TiHfMnIn2S6 (space group C2); PBEsol; E_form: -1.0 eV atom⁻¹
InPt2La2 (space group P4/mbm); MS0 (remark: doubtful: it includes the strain energy of another functional's geometry); E_form: -1.1 eV atom⁻¹
Ba2Cu2HfS5 (space group C2/m); r2SCAN; E_form: -1.7 eV atom⁻¹
Ta2CoIrGe2 (space group Cmm2); MACE-MPA-0 (machine-learned potential); E_form: -0.2 eV atom⁻¹
cotunnite hafnium oxide (space group Pnma); LDA (remark: doubtful: it includes the strain energy of another functional's geometry); E_form: -4.0 eV atom⁻¹ [experiment: HfO2 (phase not stated): formation enthalpy = -1113 kJ/mol, or -3.845 eV/atom (298 K)]
GaAlCl4 (space group P21/c); LDA (remark: doubtful: it includes the strain energy of another functional's geometry); E_form: -1.4 eV atom⁻¹
copper stannate (space group R-3); LDA (remark: doubtful: it includes the strain energy of another functional's geometry); E_form: -1.3 eV atom⁻¹
V2TaN (space group C2/m); PET-OMat-S (machine-learned potential); E_form: -0.8 eV atom⁻¹
ZnCu3Au12 (space group P4/mmm); optB86b-vdW (remark: doubtful: it includes the strain energy of another functional's geometry); E_form: -0.1 eV atom⁻¹
Ir2BaBAs (space group I4mm); PBEsol; E_form: -0.6 eV atom⁻¹
Ag3Pd5 (space group Amm2); HSE06 (remark: doubtful: it includes the strain energy of another functional's geometry); E_form: -0.1 eV atom⁻¹
ZnCdMgSe2S (space group C2); r2SCAN (remark: doubtful: it includes the strain energy of another functional's geometry); E_form: -1.0 eV atom⁻¹
Sn2Cd2PbTe5 (space group Cm); PET-OMat-S (machine-learned potential); E_form: -0.3 eV atom⁻¹
Os3ZrB2 (space group P6/mmm); MACE-MPA-0 (machine-learned potential); E_form: -0.3 eV atom⁻¹
NiCa2Si3 (space group P-62m); SOGGA (remark: doubtful: it includes the strain energy of another functional's geometry); E_form: -0.5 eV atom⁻¹
Au6Pd2Hf (space group C2/m); MACE-MPA-0 (machine-learned potential); E_form: -0.3 eV atom⁻¹